Computed values

crystal  symmetry  case  functional  result
BaRuIrSi$_{2}$  I-4m2, #119  193Ir Mössbauer parameters  r2SCAN  isomer shift at Ir nuclei with respect to a metallic Ir absorber 0.10 mm/s
Ba$_{2}$YS$_{3}$  C2/m, #12  -  r2SCAN+rVV10  colour parameter L* 29; redness (a*) -6; CIELAB yellow-blue coordinate b* -19; CIELAB chroma C* 20